When monoclinic Cd2Mg3ZnO6 (Cm) is calculated with PBE, the average distance between Zn and its 4 nearest neighbours is 2.039 Å and the average distance between Mg and its 4 nearest neighbours is 2.003 Å.

We ran PBEsol on monoclinic MgZn4CdO6 (C2) and found that its average distance between Zn and its 4 nearest neighbours is 1.980 Å and its average distance between Cd and its 4 nearest neighbours is 2.180 Å.

When MgZn3Si4N8 (P1) is calculated with PBEsol, the average distance between Zn and its 4 nearest neighbours is 2.040 Å.

We ran r²SCAN on monoclinic Zn3CdTeSe2S (Cm) and found that its average distance between Zn and its 4 nearest neighbours is 2.489 Å and its average distance between Cd and its 4 nearest neighbours is 2.642 Å.

When Cd2Zn2S3Te (Pm) is calculated with PBEsol, the average distance between Zn and its 4 nearest neighbours is 2.444 Å.

We ran PBE on monoclinic CdMgZn3O5 (Cm) and found that its average distance between Zn and its 4 nearest neighbours is 2.009 Å and its average distance between Mg and its 4 nearest neighbours is 1.990 Å.

When monoclinic ZnCdSSe (Pm) is calculated with PBE, the average distance between Zn and its 4 nearest neighbours is 2.443 Å and the average distance between Cd and its 4 nearest neighbours is 2.611 Å.